First-principles data

## SnP2S6 (space group R3), at 300 K
r2SCAN+rVV10 results
phonon frequency below which 50% of the heat is carried: 41 cm^-1
phonon frequency below which 90% of the heat is carried: 82 cm^-1

## BaCu2SnSeS3 (space group P1)
r2SCAN+rVV10 and r2SCAN results
remark: signs depend on the cell's orientation
piezoelectric coefficient d<sub>31</sub>: -1.4 pC/N
piezoelectric coefficient d<sub>32</sub>: -2.3 pC/N
piezoelectric coefficient d<sub>33</sub>: 4.7 pC/N
piezoelectric coefficient d<sub>34</sub>: -1.9 pC/N
piezoelectric coefficient d<sub>35</sub>: -6.4 pC/N
piezoelectric coefficient d<sub>36</sub>: 8.8 pC/N

## CuPt<sub>2</sub>S<sub>4</sub> (space group #10), conduction electrons
r2SCAN + SOC results
remark: The undoped crystal's own electrons and holes change the coefficient by 10 μV/K or more up to 10¹⁹ per cm³ at 600 K and up to 10²⁰ at 900 K, and the second set's often at heavier doping and lower temperature too. Those values hang on the gap, and on giving electrons and holes the same relaxation time. r2SCAN usually makes a gap too narrow. HSE06 gives these bands a gap of 0.98 eV
Seebeck coefficient at 900 K and a carrier concentration of 1e+18 cm⁻³: -100 μV K⁻¹
Seebeck coefficient at 900 K and a carrier concentration of 1e+19 cm⁻³: -168 μV K⁻¹
Seebeck coefficient at 900 K and a carrier concentration of 1e+20 cm⁻³: -277 μV K⁻¹
Seebeck coefficient at 900 K and a carrier concentration of 1e+21 cm⁻³: -137 μV K⁻¹

## In2GeTe4 (space group I-4)
r2SCAN results
n (E ⊥ c): 3.287
refractive index for polarisation parallel to the c-axis: 3.299